PBEsol+DMFT gives the (110) surface of TiMnRhGe (F-43m) (8.4 Å film) a largest lasting moment of a d shell in the paramagnet of 2.836 μB and a largest instantaneous moment of a d shell of 3.163 μB.
PBEsol+DMFT predicts that a vanadium-on-Nb substitution in A15 Nb3Au (16.7% V) has a largest lasting moment of a d shell in the paramagnet of 1.079 μB and a largest instantaneous moment of a d shell of 2.148 μB.
PBEsol+DMFT gives a Mg-on-La substitution in rhombohedral LaCuO3 (1 in 8) a largest lasting moment of a d shell in the paramagnet of 0.086 μB and a largest instantaneous moment of a d shell of 0.937 μB.
PBEsol+DMFT gives a Cr2AlC(11-20) slab (R-3m) (7.0 Å film) a largest lasting moment of a d shell in the paramagnet of 3.246 μB and a largest instantaneous moment of a d shell of 3.527 μB.
PBEsol+DMFT predicts that Ti6IrCu (Pm-3) has a largest lasting moment of a d shell in the paramagnet of 0.242 μB, a largest instantaneous moment of a d shell of 1.654 μB and a mass enhancement of the quasiparticles of 1.234.
PBEsol+DMFT gives a Mn-on-Ni substitution in ZrNiCuZn (F-43m) (1 in 8) a largest lasting moment of a d shell in the paramagnet of 3.151 μB and a largest instantaneous moment of a d shell of 3.365 μB.
PBEsol+DMFT gives an Y-on-Sc substitution in ScTiCo2 (P4/mmm) (1 in 8) a largest lasting moment of a d shell in the paramagnet of 0.313 μB and a largest instantaneous moment of a d shell of 1.611 μB.
PBEsol+DMFT predicts that TiBr2 (Cm) has a largest lasting moment of a d shell in the paramagnet of 0.000 μB and a largest instantaneous moment of a d shell of 1.604 μB.
PBEsol+DMFT gives Ti3Se4 (C2/m) a largest lasting moment of a d shell in the paramagnet of 0.534 μB, a largest instantaneous moment of a d shell of 1.601 μB and a mass enhancement of the quasiparticles of 1.434.
PBEsol+DMFT gives a LiBa2RuO6(110) slab (Fm-3m) (5.6 Å film) a largest lasting moment of a d shell in the paramagnet of 0.629 μB and a largest instantaneous moment of a d shell of 1.756 μB.
PBEsol+DMFT predicts that PdCuF6 (R-3) has a largest lasting moment of a d shell in the paramagnet of 0.932 μB and a largest instantaneous moment of a d shell of 0.981 μB.
PBEsol+DMFT predicts that Si substituting for Al in MnAl2 (Fddd) (6.25% Si) (remark: doubtful: the cells may differ in a second way, such as a distortion that only some of them made, so their differences needn't come from the stated change) has a largest lasting moment of a d shell in the paramagnet of 1.788 μB and a largest instantaneous moment of a d shell of 2.528 μB.
PBEsol+DMFT predicts that a neutral vacant P site in CaCo4P2 (P42/mnm) (28-atom cell) (remark: doubtful: the result may owe much to the strain of another method's geometry) has a largest lasting moment of a d shell in the paramagnet of 0.524 μB and a largest instantaneous moment of a d shell of 1.495 μB.
PBEsol+DMFT gives a ScTiIr(10-10) slab (P-62m) (3.8 Å film) a largest lasting moment of a d shell in the paramagnet of 0.447 μB, a largest instantaneous moment of a d shell of 1.668 μB and a mass enhancement of the quasiparticles of 1.264.
PBEsol+DMFT predicts that Sc3Fe4Ge2Si2 (Immm) (remark: not the ground state) has a largest lasting moment of a d shell in the paramagnet of 1.105 μB and a largest instantaneous moment of a d shell of 2.016 μB.
PBEsol+DMFT gives a Co-on-Fe substitution in Ti2MnFePt2Al2 (P-4m2) (1 in 4) a largest lasting moment of a d shell in the paramagnet of 1.075 μB and a largest instantaneous moment of a d shell of 1.883 μB.
PBEsol+DMFT predicts that a neutral vacant O site in 2H-AgNiO2 (P63/mmc) (32-atom cell) (remark: doubtful: the cells may differ in a second way, such as a distortion that only some of them made, so their differences needn't come from the stated change) has a largest lasting moment of a d shell in the paramagnet of 1.786 μB and a largest instantaneous moment of a d shell of 1.850 μB.
PBEsol+DMFT predicts that a Cl-on-Te substitution (site 3 of 3) in TiPt2Se3Te3 (P3m1) (1 in 12) has a largest lasting moment of a d shell in the paramagnet of 0.455 μB and a largest instantaneous moment of a d shell of 1.513 μB.
PBEsol+DMFT gives VP4 (C2/c) a largest lasting moment of a d shell in the paramagnet of 0.611 μB, a largest instantaneous moment of a d shell of 1.965 μB and a mass enhancement of the quasiparticles of 1.617.
PBEsol+DMFT gives MnRh6Cd5 (Cmmm) a largest lasting moment of a d shell in the paramagnet of 3.989 μB and a largest instantaneous moment of a d shell of 4.093 μB.
PBEsol+DMFT predicts that a Ge-on-Si substitution in CoPdSi (P4/nmm) (1 in 8) has a largest lasting moment of a d shell in the paramagnet of 0.246 μB and a largest instantaneous moment of a d shell of 1.362 μB.
PBEsol+DMFT predicts that IrCo2Pt (P4/nmm) has a largest lasting moment of a d shell in the paramagnet of 0.682 μB, a largest instantaneous moment of a d shell of 1.613 μB and a mass enhancement of the quasiparticles of 1.802.
PBEsol+DMFT gives a W2Mo2Co(010) slab (Cm) (6.3 Å film) a largest lasting moment of a d shell in the paramagnet of 0.733 μB, a largest instantaneous moment of a d shell of 1.823 μB and a mass enhancement of the quasiparticles of 1.528.
PBEsol+DMFT predicts that the (110) surface of MnN (I4/m) (5.3 Å film) has a largest lasting moment of a d shell in the paramagnet of 1.023 μB, a largest instantaneous moment of a d shell of 2.240 μB and a mass enhancement of the quasiparticles of 2.060.